Simulation summary

DFT (r2SCAN) gives a film with its surfaces parallel to the (0001) planes of Pd3Ni (thickness of about 9 Å, with substitution of the outermost Pd by Zn) a density of states within about 0.2 eV of the Fermi level of 0.640 states/eV per atom.